DFT results

r²SCAN ΔSCF on r²SCAN+rVV10 geometries run on uncovered (110) face of tungsten, C atom (in C3H9Si; bonded to 3 H and Si, and to W of the surface; one of 2 alike) of reacted SiMe3Cl (split into C3H9Si (on W) and Cl (on W)), surface coverage 0.88 nm⁻² (remark: its lab check passed, but had no case like this; other products may be lower) finished: C 1s XPS peak position on a Fermi-referenced binding-energy scale calibrated with one measured line = 283.87 eV
PBEsol ΔSCF on r²SCAN+rVV10 geometries run on Si(100)-(2×1), with one OH and one H on each dimer, and every OH on the same side of the row, C atom (bonded to 3 H and N; one of 10 alike) of intact adsorbed Ta(NMe2)5, coverage 0.85 per nm² (remark: its lab check passed, but had no case like this) finished: carbon 1s ionisation energy referred to the adsorbate-free surface's vacuum level after calibration against a single measured line = 289.73 eV
r²SCAN ΔSCF on r²SCAN+rVV10 geometries run on uncovered (0001) face of ruthenium, C atom (in C6H6N; bonded to H and 2 C, and to Ru of the surface; C-C 1.43 to 1.44 Å, C-surface Ru 2.17 Å; one of 3 alike) of the adsorbed product of the step aniline → NHPh* + H* (aniline dissociates at a bond to H), surface coverage 0.99 nm⁻² (remark: its lab check passed, but had no case like this; the product may have lower forms) finished: C 1s XPS peak position on a Fermi-referenced binding-energy scale calibrated with one measured line = 284.20 eV
RPBE ΔSCF on r²SCAN+rVV10 geometries run on bare RuAl(110), C atom (in C4O4W; bonded to O and W; one of 3 alike) of reacted W(CO)6 (split into C4O4W (on Al and Ru) and 2 × CO (on Ru)), coverage 1.00 per nm² (remark: its lab check passed, but had no case like this; other products may be lower) finished: C 1s XPS peak position on a Fermi-referenced binding-energy scale calibrated with one measured line = 285.05 eV
PBEsol ΔSCF on r²SCAN+rVV10 geometries run on Mo(110) with one threefold-site O atom per two top-layer Mo atoms (2×1 periodicity), C atom (in C2H5; bonded to 2 H and C, and to 2 Mo of the surface) of reacted AlEt3 (split into C4H10Al (on O) and C2H5 (on Mo)), surface coverage 0.89 nm⁻² (remark: its lab check passed, but had no case like this; other products may be lower) finished: C 1s XPS peak position on a Fermi-referenced binding-energy scale calibrated with one measured line = 283.71 eV
PBEsol ΔSCF on r²SCAN+rVV10 geometries run on bare m-ZrO₂(-111) surface, C atom (bonded to 2 H, C and S) of intact adsorbed EtSH, surface coverage 0.75 nm⁻² (remark: its lab check passed, but had no case like this) finished: carbon 1s ionisation energy referred to the adsorbate-free surface's vacuum level after calibration against a single measured line = 290.83 eV
r²SCAN ΔSCF on r²SCAN+rVV10 geometries run on gaseous butanol (BuOH), C atom (bonded to 3 H and C), free molecule finished: C 1s binding energy (referenced to the vacuum level, calibrated to one measured line) = 290.43 eV, C 1s XPS peak shift in binding energy, referenced to C with 4 bonded H neighbours in CH₄ vapour = -0.41 eV, ΔBE_initial(C 1s) vs. C bonded to 4 H in CH₄(g) = 0.11 eV, final-state component ΔE_final of the C 1s shift from C bonded to 4 H in CH₄ gas = -0.52 eV
r²SCAN ΔSCF on r²SCAN+rVV10 geometries run on hydroxylated α-cristobalite SiO₂(101) (single silanols, 4.9 OH/nm²), C atom (in C3H9OSi; bonded to 3 H and Si; one of 2 alike) of the adsorbed product of the step O-SiMe3* + H2O2 → O-SiMe2(OMe)* + H2O (earlier: SiMe3(NMe2) binds at O-H and loses NMe2 as HNMe2), surface coverage 0.61 nm⁻² (remark: its lab check passed, but had no case like this; the product may have lower forms) finished: carbon 1s ionisation energy referred to the adsorbate-free surface's vacuum level after calibration against a single measured line = 289.87 eV
RPBE ΔSCF on r²SCAN+rVV10 geometries run on bare CoSi2(111), ending in a Si-Co-Si trilayer, C atom (in C4H12NSi; bonded to 3 H and C; one of 2 alike) of reacted SiH3(NEt2) (split into C4H12NSi (on Co and Si) and H (on Co and Si)), coverage 0.91 per nm² (remark: its lab check passed, but had no case like this; other products may be lower) finished: C 1s XPS peak position on a Fermi-referenced binding-energy scale calibrated with one measured line = 284.74 eV
r²SCAN ΔSCF on r²SCAN+rVV10 geometries run on (0001)-oriented α-Al₂O₃ with its surface hydroxylated to 15.3 bridging OH per nm², C atom (bonded to 3 H and C; one of 4 alike) of intact adsorbed Hf(OEt)4, surface coverage 0.73 nm⁻² (remark: its lab check passed, but had no case like this) finished: carbon 1s ionisation energy referred to the adsorbate-free surface's vacuum level after calibration against a single measured line = 289.54 eV
RPBE ΔSCF on r²SCAN+rVV10 geometries run on bare Co(0001), C atom (in C7H10Pt; bonded to H, 2 C and Pt) of reacted Pt(MeCp)Me3 (split into C7H10Pt (on Co) and 2 × CH3 (on Co)), coverage 1.19 per nm² (remark: its lab check passed, but had no case like this; other products may be lower) finished: C 1s XPS peak position on a Fermi-referenced binding-energy scale calibrated with one measured line = 284.21 eV
r²SCAN ΔSCF on r²SCAN+rVV10 geometries run on (001)-oriented anatase TiO₂ after surface hydroxylation (4.7 × 10¹⁴ terminal OH groups/cm²), C atom (bonded to 3 H and C) of intact adsorbed EtSH, surface coverage 0.78 nm⁻² (remark: its lab check passed, but had no case like this; the real surface's full reconstruction is left out) finished: carbon 1s ionisation energy referred to the adsorbate-free surface's vacuum level after calibration against a single measured line = 290.34 eV
HSE06 ΔSCF on r²SCAN+rVV10 geometries run on clean (10-10) surface of AlN, C atom (bonded to 2 C and O, and to N of the surface) of intact adsorbed acetylacetone (enol), surface coverage 1.08 nm⁻² (remark: its lab check passed, but had no case like this; at best metastable, as a reacted form is lower) finished: carbon 1s ionisation energy referred to the adsorbate-free surface's vacuum level after calibration against a single measured line = 293.05 eV
r²SCAN ΔSCF on r²SCAN+rVV10 geometries run on uncovered (111) face of iridium, C atom (bonded to 3 H and N; one of 3 alike) of intact adsorbed NMe3, surface coverage 0.98 nm⁻² (remark: its lab check passed, but had no case like this) finished: C 1s XPS peak position on a Fermi-referenced binding-energy scale calibrated with one measured line = 285.26 eV
HSE06 ΔSCF on r²SCAN+rVV10 geometries run on a-HfO₂ with OH coverage of 6.7 nm⁻², C atom (bonded to H, O and C, and to O of the surface) of intact adsorbed MeCHO, surface coverage 0.84 nm⁻² (remark: its lab check passed, but had no case like this; one small patch, and a learned potential made the glass; a bond of the surface opens) finished: carbon 1s ionisation energy referred to the adsorbate-free surface's vacuum level after calibration against a single measured line = 292.50 eV
r²SCAN ΔSCF on r²SCAN+rVV10 geometries run on gaseous carbon dioxide (CO2), C atom (bonded to 2 O), free molecule finished: C 1s binding energy (referenced to the vacuum level, calibrated to one measured line) = 297.63 eV, C 1s XPS peak shift in binding energy, referenced to C with 4 bonded H neighbours in CH₄ vapour = 6.79 eV, ΔBE_initial(C 1s) vs. C bonded to 4 H in CH₄(g) = 5.68 eV, final-state component ΔE_final of the C 1s shift from C bonded to 4 H in CH₄ gas = 1.11 eV
r²SCAN ΔSCF on r²SCAN+rVV10 geometries run on uncovered (110) face of tantalum, C atom (in C8H10O2Ru; bonded to O and Ru, and to 3 Ta of the surface; one of 2 alike) of the adsorbed product of the step Ru(dmbd)(CO)3 → Ru(dmbd)(CO)2* + CO* (dmbd = 2,3-dimethylbutadiene), surface coverage 0.81 nm⁻² (remark: its lab check passed, but had no case like this; the product may have lower forms) finished: C 1s XPS peak position on a Fermi-referenced binding-energy scale calibrated with one measured line = 284.34 eV
r²SCAN ΔSCF on r²SCAN+rVV10 geometries run on bare NiSi(010), in the setting Pnma, whose b is the shortest axis, C atom (in C2F3O; bonded to O and C, and to Si and Ni of the surface) of reacted CF3COOH (split into OH (on Si) and C2F3O (on Ni and Si)), coverage 0.89 per nm² (remark: its lab check passed, but had no case like this; the thin slab distorts; the surface is metastable, as it has a lower form; other products may be lower) finished: C 1s XPS peak position on a Fermi-referenced binding-energy scale calibrated with one measured line = 284.41 eV
r²SCAN ΔSCF on r²SCAN+rVV10 geometries run on InGaZnO₄ (amorphous, bare surface), C atom (in C5H5Mg; bonded to H and 2 C) of reacted MgCp2 (split into C5H5Mg (on O and Zn) and C5H5 (on In)), surface coverage 0.86 nm⁻² (remark: its lab check passed, but had no case like this; one small patch, and a learned potential made the glass; other products may be lower) finished: carbon 1s ionisation energy referred to the adsorbate-free surface's vacuum level after calibration against a single measured line = 289.86 eV
PBEsol ΔSCF on r²SCAN+rVV10 geometries run on gaseous 2,2,2-trifluoroethanol (CF3CH2OH), C atom (bonded to 2 H, O and C), isolated molecule finished: C 1s binding energy (referenced to the vacuum level, calibrated to one measured line) = 293.53 eV, C 1s XPS peak shift in binding energy, referenced to C with 4 bonded H neighbours in CH₄ vapour = 2.69 eV
HSE06 ΔSCF on r²SCAN+rVV10 geometries run on pristine p(2×2)-reconstructed Ge(100) with buckled dimers, C atom (in CH3; bonded to 3 H, and to Ge of the surface) of reacted GaMe3 (split into C2H6Ga (on Ge) and CH3 (on Ge)), surface coverage 0.78 nm⁻² (remark: its lab check passed, but had no case like this; other products may be lower) finished: carbon 1s ionisation energy referred to the adsorbate-free surface's vacuum level after calibration against a single measured line = 288.57 eV
HSE06 ΔSCF on r²SCAN+rVV10 geometries run on hydroxylated w-ZnO(0001) with a bridging OH coverage of 5.6 nm⁻², C atom (bonded to 2 O and C, and to O of the surface) of intact adsorbed acetic acid, surface coverage 0.92 nm⁻² (remark: the slab has an unscreened polarization field; the slab's own field lowers the top's lines by roughly 0.2 eV against the substrate's; at best metastable, as a reacted form is lower; a bond of the surface opens) finished: carbon 1s ionisation energy referred to the adsorbate-free surface's vacuum level after calibration against a single measured line = 292.13 eV
RPBE ΔSCF on r²SCAN+rVV10 geometries run on gaseous butanal, C atom (bonded to 3 H and C), free molecule finished: C 1s binding energy (referenced to the vacuum level, calibrated to one measured line) = 290.75 eV, C 1s XPS peak shift in binding energy, referenced to C with 4 bonded H neighbours in CH₄ vapour = -0.09 eV
r²SCAN ΔSCF on r²SCAN+rVV10 geometries run on TiSi₂(001) (Strukturbericht C54, clean surface), C atom (bonded to H, 2 C and Hf; one of 2 alike) of intact adsorbed HfCp(NMe2)3, surface coverage 0.64 nm⁻² (remark: its lab check passed, but had no case like this; the thin slab distorts; the surface is metastable, as it has a lower form; partly dissociated, with a bond stretched by over 18%) finished: C 1s XPS peak position on a Fermi-referenced binding-energy scale calibrated with one measured line = 284.35 eV
r²SCAN ΔSCF on r²SCAN+rVV10 geometries run on gaseous N,N-dimethylpropylamine (NMe2Pr), C atom (bonded to 3 H and N; one of 2 alike), free molecule finished: C 1s binding energy (referenced to the vacuum level, calibrated to one measured line) = 291.13 eV, C 1s XPS peak shift in binding energy, referenced to C with 4 bonded H neighbours in CH₄ vapour = 0.29 eV, ΔBE_initial(C 1s) vs. C bonded to 4 H in CH₄(g) = 0.92 eV, final-state component ΔE_final of the C 1s shift from C bonded to 4 H in CH₄ gas = -0.63 eV
r²SCAN ΔSCF on r²SCAN+rVV10 geometries run on distorted cubic TaN(100) without adsorbates, C atom (bonded to H, C and N, and to Ta of the surface; one of 2 alike) of intact adsorbed pyridine, surface coverage 0.65 nm⁻² (remark: its lab check passed, but had no case like this; the thin slab distorts; the surface is metastable, as it has a lower form; the slab is probably too thin, so it may be 0.4 eV off) finished: C 1s XPS peak position on a Fermi-referenced binding-energy scale calibrated with one measured line = 285.36 eV